clean (110) surface of tungsten, tricarbonyl(cycloheptatriene)molybdenum adsorbed on a full inhibitor layer of butanethiol (bound by BuSH → C4H9S* + ½ H2; 6.1 per nm²), 1.48 nm² surface unit cell, gas-phase pressure of 10 Pa; transition-state theory on optB88-vdW//r2SCAN+rVV10 (remark: not checked against measurements; its electronic state is in doubt; with estimated vibrations); log10(θ) at adsorption-desorption equilibrium for the intact molecule, 250 °C, reactions ignored -9.4
Si(100)-2×1 fully covered by H–Si–Si–NH₂ dimers with the same orientation along the row, tricarbonyl(trimethylenemethane)ruthenium adsorbed on a full inhibitor layer of butanethiol (bound by BuSH + NH2* → C4H9S* + NH3; 3.4 per nm²), 1.18 nm² surface unit cell, gas-phase pressure of 10 Pa; transition-state theory on optB88-vdW//r2SCAN+rVV10 (remark: not checked against measurements; with estimated vibrations); log10(θ) at adsorption-desorption equilibrium for the intact molecule, 250 °C, reactions ignored -8.6
α-cristobalite SiO₂(101) slab terminated with OCH₃ at 4.9 groups/nm², RuO4 adsorbed, 1.63 nm² surface unit cell, gas-phase pressure of 10 Pa; transition-state theory on optB88-vdW//r2SCAN+rVV10 (remark: not checked against measurements); log10(θ) at adsorption-desorption equilibrium for the intact molecule, 250 °C, reactions ignored -7.2
clean (0001) surface of ruthenium, tricarbonyl(trimethylenemethane)ruthenium adsorbed on a full inhibitor layer of p-toluidine (bound by toluidine → C7H8N* + ½ H2; 1.9 per nm²), 1.57 nm² surface unit cell, gas-phase pressure of 10 Pa; transition-state theory on optB88-vdW//r2SCAN+rVV10 (remark: not checked against measurements; it binds more strongly between the inhibitors; rates may be too high at low temperature; with estimated vibrations); log10(θ) at adsorption-desorption equilibrium for the intact molecule, 250 °C, reactions ignored -8.4
pristine (100) surface of TiN, Mo(CO)6 adsorbed on a full inhibitor layer of iodoethane (bound by EtI → C2H5* + I*; 1.7 per nm²), 1.78 nm² surface unit cell, gas-phase pressure of 10 Pa; transition-state theory on rev-vdW-DF2//r2SCAN+rVV10 (remark: not checked against measurements; its electronic state is in doubt; with estimated vibrations); log10(θ) at adsorption-desorption equilibrium for the intact molecule, 250 °C, reactions ignored -4.6
clean (110) surface of molybdenum, H2 adsorbed on a full inhibitor layer of trimethoxy(propyl)silane (bound by Si(nPr)(OMe)3 → SiC5H13O2* + CH2O* + ½ H2; 2.0 per nm²), 1.54 nm² surface unit cell, gas-phase pressure of 10 Pa; transition-state theory on rev-vdW-DF2//r2SCAN+rVV10 (remark: r2SCAN+rVV10 missed its lab check on layers' densities and losses); log10(θ) at adsorption-desorption equilibrium for the intact molecule, 250 °C, reactions ignored -6.5
Si₀.₅Ge₀.₅(100)-(2×1) slab with one H adsorbed on each atom of the surface dimers, bis(ethylcyclopentadienyl)ruthenium adsorbed, 1.22 nm² surface unit cell, gas-phase pressure of 10 Pa; transition-state theory on optB88-vdW//r2SCAN+rVV10 (remark: not checked against measurements; one random arrangement of the alloy); log10(θ) at adsorption-desorption equilibrium for the intact molecule, 250 °C, reactions ignored -5.8
bare cubic TaN(100), distorted, HfCl4 adsorbed on a full inhibitor layer of aniline (bound by aniline → C6H6N* + ½ H2; 3.9 per nm²), less one molecule per cell,, 1.54 nm² surface unit cell, gas-phase pressure of 10 Pa; transition-state theory on optB88-vdW//r2SCAN+rVV10 (remark: not checked against measurements; its electronic state is in doubt; the ideal slab's distortion is peculiar to this cell; with estimated vibrations); log10(θ) at adsorption-desorption equilibrium for the intact molecule, 250 °C, reactions ignored 0.0